Simulation summary

With PBE+D3(BJ), we obtain for InVSe4 (space group P2/m, No. 10) (+3% [001]/[010] shear strain) a density of states within about 0.2 eV of the Fermi level of 0.549 states/eV per atom, a spin polarisation near the Fermi level of 28.18 %, a largest spin moment on one atom of 0.593 μB, an energy relative to the unstrained cell of 1.705 meV/atom and a shear stress of 0.814 GPa.
Calculations on Zr2Ni (space group I4/mcm, No. 140) (P = 4.5 GPa) with DFT (PBE) yield a density of states within about 0.2 eV of the Fermi level of 0.980 states/eV per atom.